Simulation summary

With LAK on r2SCAN geometries, we obtain for a Ga atom (bonded to 5 O; 2.36 Å from the defect) at interstitial H (charge -1; as a hydroxyl; nearest metals Ga at 2.4 Å, Zn at 2.4 Å, Zn at 2.7 Å, Zn at 3.1 Å and Zn at 3.2 Å) in amorphous Ga-Zn oxide (Ga:Zn = 1:1) (remark: such values missed their lab check; a learned potential made the glass; metals trap two of the electrons, and in HSE06 such forms are almost never as stable as charge +1; includes a lasting rearrangement of the glass) a C_Q (e²qQ/h) of ⁷¹Ga of -15.8 MHz.
With r2SCAN molecular dynamics, we obtain for one impact of a neutral 25 eV Cl atom on bare W(110) (incident along the normal, on a line that passes 0.87 Å from W at the top and 0.84 Å from W 2.1 Å below the top, slab at 0 K) (remark: one trajectory, not a mean) a kinetic energy of the remaining atoms at the end of the simulation (315 fs) of 3.16 eV, a potential energy change at the end of the simulation (315 fs) of 4.45 eV and a time-integrated power lost through damping to the surrounding solid at the end of the 315 fs trajectory of 3.12 eV.
With r2SCAN ΔSCF on r2SCAN+rVV10 geometries, we obtain for an O atom (bonded to Ru, and to 3 Ru of the surface; one of 2 alike) of intact adsorbed RuO4 on Ru(0001), with a quarter layer of O in hcp hollows (2×2) (coverage 0.99 per nm²) (remark: its lab check passed, but had no case like this; partly dissociated, with a bond stretched by over 18%; at best metastable, as a reacted form is lower) an O 1s BE (vs. EF, one-point calibration to experiment) of 530.29 eV.
With r2SCAN+rVV10, we obtain for barium and niobium co-doped tetragonal-phase HfO2 (P42/nmc), at 3.12% and 6.25% of cation sites, respectively (0 GPa, Hf29Nb2BaO64 quasirandom supercell, single configuration) (remark: the tetragonal cell is distorted, and is tetragonal only on average) an effective coordination number of Nb of 5.4, a mean bond length at Nb sites of 1.971 Å, an effective coordination number of Hf of 6.7, a mean bond length at Hf sites of 2.139 Å, an effective coordination number of Ba of 7.9 and a mean bond length at Ba sites of 2.523 Å.
Calculations on a surface Si atom (bonded to 4 Ni, and to C of the adsorbate; level with the adsorbate-free surface's top heavy atom) beside reacted CF3 (split into CF2 (on Si) and F (on Si)) on NiSi(010) (clean surface, Pnma indexing, b = shortest axis) (θ = 0.89 nm⁻²) with PBEsol ΔSCF on r2SCAN+rVV10 geometries (remark: its lab check passed, but had no case like this; the thin slab distorts; the surface is metastable, as it has a lower form; other products may be lower) yield a Si 2p3/2 BE (vs. EF, one-point calibration to experiment) of 99.32 eV and a Si 2p3/2 chemical shift referenced to the substrate's own Si 2p3/2 line of -0.45 eV.
Calculations on [Cu(HO2)2(H2O)3](aq) (square pyramidal, doublet, ligand bound by 2 O, protonated at O ×2; ligand, in any protonation state: peroxide) with ωB97M-V/SMD//B3LYP-D4 with 12 explicit outer waters yield a sum of IAO charges on the outer-shell water molecules of 0.02 e.
With r2SCAN+rVV10, we obtain for AlMe3 adsorbed on Ge(111), with one Cl on each top Ge atom (coverage 0.80 per nm², intact) (remark: not checked against measurements) an E_ads (vs. ½ Al2Me6) of 0.19 eV.
With optB88-vdW//rev-vdW-DF2, we obtain for Al(C2H5)3 adsorbed on Al-terminated RuAl(100) precovered with 2.5 acac per nm² (1.61 nm² cell, acac: acetylacetonate) (remark: the same calculation in rev-vdW-DF2 missed its lab check on clean surfaces) an adsorption energy, with more negative values meaning stronger binding of -1.35 eV.